In₃P₂As in Imm2 by GFN1-xTB (tight binding) → min. optical phonon freq. at Γ (imag. as negative) 39.89 1/cm
wurtzite zinc(II) selenide, +3% biaxial strain in the (0001) plane by Stillinger-Weber (force field) → min. optical phonon freq. at Γ (imag. as negative) 71.55 1/cm